## BaMgAu2Zn [I-4m2]
DFT (PBEsol) results
basal-plane ρλ: 14.38 10⁻¹⁶ Ω m²
bulk resistivity × MFP, c direction: 24.28 10⁻¹⁶ Ω m²
ν (Hill average): 0.350
polycrystalline longitudinal sound velocity: 3.084 km s⁻¹
aggregate shear-wave velocity V_S: 1.481 km s⁻¹
Debye characteristic temperature from elastic data: 174.0 K

## face-centered cubic palladium, ε_[111] = +1.6%, uniaxial
rSCAN results
basal-plane ρλ: 4.166 10⁻¹⁶ Ω m²
bulk resistivity × MFP, c direction: 5.058 10⁻¹⁶ Ω m²
strain energy E_s: 1.939 meV per atom
stress along the uniaxial loading direction (positive for tension): 2.719 GPa

## ReRu2 [P63/mmc]
DFT (PBEsol) results
basal-plane ρλ: 5.964 10⁻¹⁶ Ω m²
bulk resistivity × MFP, c direction: 6.494 10⁻¹⁶ Ω m²
ν (Hill average): 0.251
polycrystalline longitudinal sound velocity: 6.432 km s⁻¹
aggregate shear-wave velocity V_S: 3.707 km s⁻¹
Debye characteristic temperature from elastic data: 511.6 K

## MgLaCuAu [R3m], in the MgLaPtAu lattice
DFT (r2SCAN) results
basal-plane ρλ: 9.964 10⁻¹⁶ Ω m²
bulk resistivity × MFP, c direction: 23.62 10⁻¹⁶ Ω m²

## RhNi [P4/mmm]
DFT (PBEsol) results
basal-plane ρλ: 4.090 10⁻¹⁶ Ω m²
bulk resistivity × MFP, c direction: 4.237 10⁻¹⁶ Ω m²

## LaRhGe [P-6m2], in the LaNiGe lattice
DFT (r2SCAN) results
basal-plane ρλ: 11.75 10⁻¹⁶ Ω m²
bulk resistivity × MFP, c direction: 15.23 10⁻¹⁶ Ω m²

## ordered In0.5Ga0.5As0.5Sb0.5 [P4mm], (001) biaxial strain, ε_∥ = +1.5%, ε_⊥ = 0
DFT (r2SCAN) results
basal-plane ρλ: 12.40 10⁻¹⁶ Ω m²
bulk resistivity × MFP, c direction: 67.83 10⁻¹⁶ Ω m²
strain energy E_s: 4.060 meV per atom
mean biaxial stress (tension positive): 1.654 GPa

## Rh3Zn [P4/mmm], in the Cu3Zn lattice
DFT (r2SCAN) results
basal-plane ρλ: 5.710 10⁻¹⁶ Ω m²
bulk resistivity × MFP, c direction: 8.331 10⁻¹⁶ Ω m²

## LaNiZnGa [R3m]
DFT (r2SCAN) results
basal-plane ρλ: 11.38 10⁻¹⁶ Ω m²
bulk resistivity × MFP, c direction: 15.89 10⁻¹⁶ Ω m²

## alpha-Ta2C [P-3m1]
DFT (r2SCAN) results
basal-plane ρλ: 24.08 10⁻¹⁶ Ω m²
bulk resistivity × MFP, c direction: 19.72 10⁻¹⁶ Ω m²

## Pt2Si [I4/mmm], +2% uniaxial strain along [001], other dimensions held
DFT (r2SCAN) results
basal-plane ρλ: 16.92 10⁻¹⁶ Ω m²
bulk resistivity × MFP, c direction: 6.584 10⁻¹⁶ Ω m²
strain energy E_s: 5.404 meV per atom
stress along the uniaxial loading direction (positive for tension): 5.475 GPa

## Ta [Im-3m], +2% uniaxial strain along [001], other dimensions held
AM05 results
basal-plane ρλ: 4.267 10⁻¹⁶ Ω m²
bulk resistivity × MFP, c direction: 4.490 10⁻¹⁶ Ω m²

## PtNiCu2 [P4/mmm]
DFT (PBEsol) results
basal-plane ρλ: 5.888 10⁻¹⁶ Ω m²
bulk resistivity × MFP, c direction: 9.283 10⁻¹⁶ Ω m²
ν (Hill average): 0.352
polycrystalline longitudinal sound velocity: 4.836 km s⁻¹
aggregate shear-wave velocity V_S: 2.308 km s⁻¹
Debye characteristic temperature from elastic data: 336.8 K

## Ti2PtPd [P4/mmm]
DFT (r2SCAN) results
basal-plane ρλ: 7.062 10⁻¹⁶ Ω m²
bulk resistivity × MFP, c direction: 6.153 10⁻¹⁶ Ω m²

## Zr3Zn [I4/mmm]
DFT (r2SCAN) results
basal-plane ρλ: 19.62 10⁻¹⁶ Ω m²
bulk resistivity × MFP, c direction: 24.68 10⁻¹⁶ Ω m²

## Hf2O [P-3m1], on the lattice of Ti2O
DFT (r2SCAN) results
basal-plane ρλ: 20.66 10⁻¹⁶ Ω m²
bulk resistivity × MFP, c direction: 11.32 10⁻¹⁶ Ω m²